Simulation summary

Ge(111) with each top-layer Ge atom bearing one H, reaction Ge-H* + AlMe3 → Ge-AlMe2* + CH4 (ligand exchange on a hydrogen-ended surface), 1.25 nm² supercell / transition-state theory on ωB97M-V//r2SCAN+rVV10 (remark: not checked against measurements) / log10 of the reaction rate per free site in s⁻¹ from the gas at 1 Torr and 100 °C -9.8 / log10 of the reaction rate per free site in s⁻¹ from the gas at 1 Torr and 200 °C -7.8 / log10 of the reaction rate per free site in s⁻¹ from the gas at 1 Torr and 300 °C -6.4 / log10 of the reaction rate per free site in s⁻¹ from the gas at 1 Torr and 400 °C -5.4 / base-10 logarithm of the rate constant (s⁻¹) at 100 °C, with the adsorbed state as the initial state -3.5 / base-10 logarithm of the rate constant (s⁻¹) at 200 °C, with the adsorbed state as the initial state -0.3
(101) surface of α-cristobalite SiO2 with 4.9 Q³ silanols per nm², reaction O-Sn(OMe)3* + NH3 → O-Sn(NH2)(OMe)2* + MeOH (co-reactant's ligand exchange; following O-H* + Sn(OMe)4 → O-Sn(OMe)3* + MeOH; the grafted Sn is bonded to one O and one OH of the surface), cell area 1.63 nm² / transition-state theory on HSE06-D3(BJ)//r2SCAN+rVV10 with a CCSD(T) cluster correction (remark: r2SCAN+rVV10 missed its lab check on barriers; the products lie above the transition state) / log10 of the reaction rate per free site (s⁻¹) from the gas phase at 1 Torr and 300 °C 4.7 / log10 of the reaction rate per free site (s⁻¹) from the gas phase at 1 Torr and 400 °C 4.2 / log_10 k(100 °C) for barrier crossing by the adsorbed reactant (k in s⁻¹) 4.5 / log_10 k(200 °C) for barrier crossing by the adsorbed reactant (k in s⁻¹) 6.3 / log_10 k(300 °C) for barrier crossing by the adsorbed reactant (k in s⁻¹) 7.5 / log_10 k(400 °C) for barrier crossing by the adsorbed reactant (k in s⁻¹) 8.3